the MnNi3Ga2(10-10) surface (space group P-3m1) (10.5 Å film) was studied in LDA, where its net spin moment equals 0.64 μB/atom.

Within HISS, LaMnSbO6 (space group P312) is found to have a net spin moment of 0.33 μB/atom.

MgPt4NiPd3 (space group Fmm2) was studied in HSE, where its net spin moment equals 0.25 μB/atom.

Within GGA-PBEsol, the Li2NbVSe4(11-20) surface (space group P-6m2) (8.6 Å film) (remark: doubtful) is found to have a net spin moment of 0.00 μB/atom.

Within LDA, the Ni5Cu(101) surface (space group P4/mmm) (9.6 Å film) is found to have a net spin moment of 0.48 μB/atom.

Within HISS, the TiVO4(001) surface (space group Pmma) (9.4 Å film) is found to have a net spin moment of 0.17 μB/atom.

cotunnite-type MnF2 (space group Pnma) was studied in r²SCAN+rVV10 (remark: not the ground state), where its net spin moment equals 1.67 μB/atom.

CoPt2Cu (space group R-3m) was studied in r²SCAN, where its net spin moment equals 0.63 μB/atom.

Within HISS, the (11-20) surface of Ir2InO6 (space group P-31m) (7.7 Å film) (remark: doubtful: the cells may differ in a second way, such as a distortion that only some of them made, so their differences needn't come from the stated change) is found to have a net spin moment of 0.26 μB/atom.

the MoCo3(100) surface (space group Pmmn) (4.0 Å film) was studied in GGA-PBEsol, where its net spin moment equals 0.64 μB/atom.

the RuCo6(10-11) surface (space group R-3) (8.3 Å film) was studied in GAM, where its net spin moment equals 1.82 μB/atom.

The (100) surface of UPAs (space group P4/nmm) (3.8 Å film) was studied in r²SCAN, where its net spin moment equals 0.00 μB/atom.

Within r²SCAN, the (11-20) surface of KCrO2 (space group P63/mmc) (4.6 Å film) (remark: not the ground state) is found to have a net spin moment of 0.75 μB/atom.

the Hf4Fe(100) surface (space group I4/m) (7.7 Å film) was studied in MGGAC, where its net spin moment equals 0.16 μB/atom.

the CoNiSi(110) surface (space group Pnma) (4.4 Å film) was studied in GGA-PBEsol, where its net spin moment equals 0.25 μB/atom.

the rhombohedral NdOF(11-20) surface (3.9 Å film) was studied in GGA-PBEsol, where its net spin moment equals 1.00 μB/atom.

Within LDA, the CoPdNi3(11-20) surface (space group R3m) (7.6 Å film) is found to have a net spin moment of 0.83 μB/atom.

MnAl (space group Pmma) was studied in r²SCAN, where its net spin moment equals 1.39 μB/atom.

Within HSE12s, Ni3Pt (space group P63/mmc) (remark: doubtful: the cell isn't fully relaxed) is found to have a net spin moment of 0.78 μB/atom. As measured, Ni0.75Pt0.25 (alloy) has a saturation moment per atom of 0.44 μB.

the MnRuNiGa(110) surface (space group F-43m) (8.3 Å film) was studied in HSE, where its net spin moment equals 1.14 μB/atom.

Within r²SCAN, Hf4Ir4Co4Zn3In (space group P-43m) is found to have a net spin moment of 0.12 μB/atom.

Within rMS-RPBEl, the CrAl12(001) surface (space group Im-3) (3.7 Å film) (remark: doubtful) is found to have a net spin moment of 0.35 μB/atom.

the Ba2UCuO6(100) surface (space group I4/m) (5.7 Å film) was studied in GGA-PBEsol, where its net spin moment equals 0.10 μB/atom.

Within GGA-PBEsol, UCoAl (space group P-62m) (remark: doubtful) is found to have a net spin moment of 0.32 μB/atom.